crystal & case & method & remark & quadrupole coupling C_Q of ¹⁷O [MHz] \\
\hline
low-density amorphous structure of InGaZnO$_4$ at 5.24 grams per cubic centimetre & O atom (bonded to 3 In; 3.07 Å from the defect) at an O vacancy holding two H (charge 0; as two H on metals; the missing O was bonded to 2 Ga and 1 Zn; nearest metals Ga at 1.7 Å, Ga at 1.9 Å, Zn at 3.4 Å, In at 3.9 Å and Ga at 4.1 Å) & LAK on r²SCAN geometries & such values missed their lab check; a learned potential made the glass & 3.97 \\